Calculated properties

PBEsol (partly with r2SCAN force constants) + T-matrix and Boltzmann transport predicts that Mn substituting for C in 3C-SiC (net charge +1, 2 unpaired e⁻, Mn relaxes off-site to a V-Mn_i-like complex, 1E20 defects/cc, no scattering by free electrons or holes) (remark: the same calculation in r2SCAN missed its lab check on dopants that give free carriers; the defect's scattering is probably a little low; leaves out scattering by the defect's spin or reorientation; may not be converged in the phonon mesh; from a small supercell, whose images affect the defect strongly) has a κph at room temperature for a 20 nm phonon-boundary scattering length of 25.5 W m⁻¹ K⁻¹, a κph at room temperature for a 100 nm phonon-boundary scattering length of 48.3 W m⁻¹ K⁻¹ and a κph at room temperature for a 1000 nm phonon-boundary scattering length of 73.2 W m⁻¹ K⁻¹.